Rb3BeH5 (I4/mcm); HSE06 hybrid DFT; calculated band gap: 4.46 eV
Tl3BS4 (C2, #5); HSE06 hybrid DFT; calculated band gap: 1.99 eV
In2Rb2As3 (C2/m, #12); r2SCAN+rVV10; calculated band gap: 0.00 eV
Ti3La2Cs2O10 (Fmm2, #42); HSE06 hybrid DFT; calculated band gap: 3.54 eV
Ca2SO6H2 (C2/c, #15); HSE06 hybrid DFT; calculated band gap: 7.07 eV
Ni2S3O12 (C2/c, #15); HSE06 hybrid DFT; calculated band gap: 0.35 eV
Ca2MgIrO6 (C2/m); HSE06 hybrid DFT; calculated band gap: 1.59 eV
C2H6NiO6 (P2_1/c, #14); HSE06 hybrid DFT; calculated band gap: 6.03 eV